{"formula": "Mo2C", "sg": "Pbcn", "case": "(010) surface, 9.0 Å film", "xc": "LDA (VWN)", "remark": "doubtful: it includes the strain energy of another functional's geometry", "E_surf [J/m2]": 3.53}
{"formula": "hexagonal TaB2", "case": "(11-20)-oriented surface, 4.6 Å thick film", "xc": "rev-vdW-DF2", "remark": "doubtful: it includes the strain energy of another functional's geometry", "E_surf [J/m2]": 2.94}
{"formula": "orthorhombic Nb6AsP5", "sg": "No. 44", "case": "(010)-oriented surface, 15.0 Å thick film", "xc": "DFT (PBEsol)", "E_surf [J/m2]": 2.93}
{"formula": "rhombohedral Ca2N", "sg": "No. 166", "case": "(11-20)-oriented surface, 5.4 Å thick film", "xc": "r2SCAN meta-GGA", "remark": "doubtful: it includes the strain energy of another functional's geometry", "E_surf [J/m2]": 1.00}
{"formula": "InBP2", "sg": "P3m1", "case": "(11-20) surface, 7.3 Å film", "xc": "PET-MAD-S 1.6 (machine-learned potential)", "E_surf [J/m2]": 0.22}
{"formula": "orthorhombic NiSi", "sg": "No. 59", "case": "(010)-oriented surface, 11.5 Å thick film", "xc": "DFT (PBE)", "remark": "doubtful: it includes the strain energy of another functional's geometry", "E_surf [J/m2]": 1.60}
{"formula": "rhombohedral PtIr", "sg": "No. 166", "case": "(11-20)-oriented surface, 8.2 Å thick film", "xc": "PET-OMAD-S (machine-learned potential)", "E_surf [J/m2]": 2.61}
{"formula": "monoclinic Au4Ag", "sg": "No. 12", "case": "(001)-oriented surface, 18.4 Å thick film", "xc": "DFT (PBE)", "remark": "doubtful: it includes the strain energy of another functional's geometry", "E_surf [J/m2]": 0.83}
{"formula": "monoclinic ordered Mg0.8Zn0.2O", "sg": "No. 12", "case": "(100)-oriented surface, 4.3 Å thick film", "xc": "DFT (PBEsol)", "E_surf [J/m2]": 3.01}
{"formula": "zinc-blende ZnSe", "sg": "F-43m", "case": "(110) surface, 12.2 Å film", "xc": "PET-OMAD-S (machine-learned potential)", "E_surf [J/m2]": 0.39, "observed": "surface energy = 0.6 J/m² ((110) face, fracture energy, fracture experiments)"}
{"formula": "monoclinic ordered AlP0.75As0.25", "sg": "No. 8", "case": "(010)-oriented surface, 9.8 Å thick film", "xc": "r2SCAN meta-GGA", "E_surf [J/m2]": 0.99}
{"formula": "tetragonal GaSb", "sg": "No. 119", "case": "(100)-oriented surface, 13.9 Å thick film", "xc": "DFT (PBEsol)", "remark": "doubtful: it includes the strain energy of another functional's geometry", "E_surf [J/m2]": 0.47}
{"formula": "monoclinic TiTaGe2Si2", "sg": "No. 5", "case": "(100)-oriented surface, 8.5 Å thick film", "xc": "rev-vdW-DF2", "remark": "doubtful: it includes the strain energy of another functional's geometry", "E_surf [J/m2]": 1.83}
{"formula": "orthorhombic TiWO5", "sg": "No. 31", "case": "(100)-oriented surface, 9.5 Å thick film", "xc": "DFT (PBE)", "E_surf [J/m2]": 0.68}
{"formula": "hexagonal Ni4InSb", "sg": "No. 187", "case": "(11-20)-oriented surface, 4.2 Å thick film", "xc": "DFT (PBE)", "remark": "doubtful: it includes the strain energy of another functional's geometry", "E_surf [J/m2]": 0.80}
{"formula": "C14 TaCo2", "sg": "No. 194", "case": "(10-10)-oriented surface, 8.3 Å thick film", "xc": "DFT (PBE)", "E_surf [J/m2]": 2.78}
{"formula": "orthorhombic Sb2Te3", "sg": "No. 71", "case": "(100)-oriented surface, 6.5 Å thick film", "xc": "DFT (PBE)", "remark": "doubtful: it includes the strain energy of another functional's geometry", "E_surf [J/m2]": 0.22}
{"formula": "ilmenite-type MgGeO3", "sg": "No. 148", "case": "(0001)-oriented surface, 9.2 Å thick film", "xc": "RPBE", "E_surf [J/m2]": 0.74}
{"formula": "TiTaCAl", "sg": "R3m", "case": "(11-20) surface, 4.6 Å film", "xc": "DFT (PBE)", "E_surf [J/m2]": 2.47}
{"formula": "trigonal ordered In0.5Al0.5P0.5As0.5", "sg": "No. 156", "case": "(11-20)-oriented surface, 6.1 Å thick film", "xc": "PBE+D3", "remark": "doubtful: it includes the strain energy of another functional's geometry", "E_surf [J/m2]": 0.71}
{"formula": "L12 Ni3Mn", "sg": "No. 221", "case": "(111)-oriented surface, 6.1 Å thick film", "xc": "MEAM (force field)", "E_surf [J/m2]": 1.56}
{"formula": "monoclinic TiPdSi2", "sg": "No. 11", "case": "(100)-oriented surface, 9.7 Å thick film", "xc": "DFT (PBE)", "remark": "doubtful: it includes the strain energy of another functional's geometry", "E_surf [J/m2]": 1.24}
{"formula": "monoclinic VW2Si6", "sg": "No. 12", "case": "(010)-oriented surface, 6.7 Å thick film", "xc": "DFT (PBEsol)", "E_surf [J/m2]": 2.50}
{"formula": "rhombohedral Hf2NP", "sg": "No. 166", "case": "(11-20)-oriented surface, 3.4 Å thick film", "xc": "DFT (PBE)", "E_surf [J/m2]": 1.38}
{"formula": "orthorhombic TiGeSi", "sg": "No. 43", "case": "(010)-oriented surface, 8.6 Å thick film", "xc": "PET-OMat-S (machine-learned potential)", "E_surf [J/m2]": 1.50}
{"formula": "trigonal Ga3P2As", "sg": "No. 156", "case": "(11-20)-oriented surface, 5.9 Å thick film", "xc": "MACE-MPA-0 (machine-learned potential)", "E_surf [J/m2]": 0.68}
{"formula": "D0a MoNi3", "case": "(100)-oriented surface, 6.2 Å thick film", "xc": "EAM (force field)", "E_surf [J/m2]": 1.60}
{"formula": "tetragonal GeTiO4", "sg": "No. 113", "case": "(100)-oriented surface, 9.1 Å thick film", "xc": "MACE-MPA-0 (machine-learned potential)", "E_surf [J/m2]": 0.77}
{"formula": "ZrN", "sg": "P63/mmc", "case": "(10-10) surface, 5.5 Å film", "xc": "DFT (PBEsol)", "E_surf [J/m2]": 2.29}
{"formula": "orthorhombic ordered W0.75Mo0.25Si2", "sg": "No. 71", "case": "(010)-oriented surface, 11.8 Å thick film", "xc": "PET-MAD-S 1.6 (machine-learned potential)", "E_surf [J/m2]": 2.15}
{"formula": "orthorhombic ordered Zr0.5Ti0.5O2", "sg": "No. 31", "case": "(100)-oriented surface, 5.8 Å thick film", "xc": "MACE-MPA-0 (machine-learned potential)", "E_surf [J/m2]": 0.37}
{"formula": "hexagonal WSi2", "case": "(0001)-oriented surface, 11.0 Å thick film", "xc": "r2SCAN meta-GGA", "E_surf [J/m2]": 2.03}